At the r²SCAN level, the NiZnSi$_2$O$_6$(010) surface in C2/c shows a surface energy of 0.94 J/m².
At the r²SCAN level, the Sc$_5$As$_4$S(010) surface in Immm shows a surface energy of 0.70 J/m².
According to r²SCAN, the Ir$_2$MnTi(100) surface in P4/mmm has a surface energy of 2.71 J/m².
At the r²SCAN level, the (101) surface plane of CuPr3Si2 in Pnma shows a surface energy of 0.90 J/m².
According to r²SCAN, the (10-10) surface of GdPdAl in P-62m has a surface energy of 1.38 J/m².
At the r²SCAN level, the potassium ruthenate(010) surface in Pnma shows a surface energy of 0.29 J/m².
At the r²SCAN level, the InGd$_3$O$_6$(21$\bar{3}$4) surface in R$\bar{3}$ shows a surface energy of 1.24 J/m².
According to r²SCAN, the La$_4$As$_3$(211) surface in I$\bar{4}$3d has a surface energy of 0.91 J/m².
According to r2SCAN+rVV10, the skutterudite Os$_4$LaSb$_{12}$(110) surface has a surface energy of 1.36 J/m².
At the r²SCAN level, the (110) surface of Cd2Ta2O7 in Fd-3m shows a surface energy of 1.56 J/m².
At the r²SCAN level, the (021) surface of Zr3PbC in Cmcm shows a surface energy of 1.70 J/m².
According to r²SCAN, the (130) surface of YNi4Pt in Cmmm has a surface energy of 2.06 J/m².
According to r²SCAN, the Al$_3$Fe$_3$Ge$_2$(010) surface in P$\bar{1}$ has a surface energy of 1.28 J/m².
According to r²SCAN, the (10-10) surface plane of Ga3CoEr2 in P63/mmc has a surface energy of 1.67 J/m².
According to r²SCAN, the Ga$_8$ZnNi$_6$(21$\bar{3}$1) surface in R$\bar{3}$ (ISPIN = 1) has a surface energy of 1.58 J/m².
According to RPBE, the InCd$_2$Pt(10$\bar{1}$2) surface in P6$_3$/mmc has a surface energy of 0.56 J/m².
According to r2SCAN+rVV10, the mitrofanovite Pt$_3$Te$_4$(0001) surface in R$\bar{3}$m has a surface energy of 0.32 J/m².
At the r²SCAN level, the AlMg$_{14}$LiO$_{16}$(100) surface in Pmmm shows a surface energy of 1.05 J/m².
At the r²SCAN level, the Ni$_2$O$_5$P(213) surface in I4$_1$/amd shows a surface energy of 1.32 J/m².
According to r²SCAN, the Ga$_8$Ni$_3$Ca$_3$(100) surface in Immm (ISPIN = 1) has a surface energy of 1.12 J/m².
According to r²SCAN, the PtZr$_6$Sb$_2$(11$\bar{2}$1) surface in P$\bar{6}$2m has a surface energy of 1.62 J/m².
According to r2SCAN+rVV10, the BiAg$_2$KS$_3$(01$\bar{1}$) surface in P$\bar{1}$ has a surface energy of 0.45 J/m².
According to r2SCAN+rVV10, the Y$_4$SiC$_2$(023) surface in Cmcm has a surface energy of 1.40 J/m².
At the r²SCAN level, the (001) surface of Ba7Sr(O2)8 in I-42m shows a surface energy of 0.34 J/m².